{"compound": "α-cristobalite SiO2(101) with 4.9 single silanols per nm²", "system": "band of the Si-O stretch of OH bonded to Si (mixed with the bend of OH bonded to Si; motion of the slab's own bonds; 5 modes per cell) at the reacting site before the step O-H* + SiH2I2 → O-SiH2I* + HI, 1.6 nm² cell", "method": "r2SCAN+rVV10", "average length of the bonds undergoing the stretching vibration [Å]": 1.630, "bond-projected interatomic force constant in Cartesian coordinates [eV/Å²]": 26.4, "share of the assigned vibration in the band [%]": 51}